Compound  Case  Method  Remark  Infrared intensity (per cell, field normal to the surface) [km/mol]
bare silicon (001) surface with a 2×1 reconstruction  band of the scissor of SiH2 bonded to Cl and Si (one mode per cell) at the reacting site after the step SiH3Cl(g) → SiH2Cl* + H* (at the two atoms of one dimer (bare Si and bare Si)), supercell cross-section 2.4 nm²  rev-vdW-DF2  not checked against measurements; the product may have lower forms  24
α-cristobalite SiO2(101) with 4.9 single silanols per nm²  band of the bend of OH bonded to Si (the 2nd highest in wavenumber of 3 such; one mode per cell) at the reacting site after the step O-H* + HfCp(NMe2)3 → O-Hf(C5H5)(NMe2)2* + HNMe2, 1.6 nm² cell  DFT (PBEsol)  not checked against measurements; the product may have lower forms  46